4H-SiC (space group P63mc), vanadium (V, which isn't a vacancy) on Si's site next to interstitial H, 4H polytype, charge 0, spin 1, on the quasi-cubic site of Si, about Cs symmetry; PBEsol on HSE06 geometries; net spin on all the C atoms: 0.15 electrons; net spin on all the H atoms: 0.10 electrons; net spin on all the Si atoms: 0.18 electrons; net spin on all the V atoms: 1.57 electrons